Computed values

tetragonal ZnSi7P2 (space group I-4m2) by r2SCAN meta-GGA → heat of formation -0.1 eV/atom
orthorhombic Li2Cu2SiTe3Se (space group Pnma), interstitial H atom by the study of a defect (r2SCAN, against HSE06's band edges) → ΔHf of the defect at EF = E_VBM + Eg/2 in its most favorable growth limit 1.43 eV
orthorhombic TlAsO4 (space group Cmcm) by r2SCAN+rVV10 → calculated band-gap energy 1.1 eV
tetragonal Sc3Co4Al (space group I4/mmm) by r2SCAN meta-GGA → density 5.73 g/cm3, energy relative to competing phases 30 meV per atom, cohesive energy 4.65 eV/atom, total density of states (TDOS) at EF 0.29 per eV per atom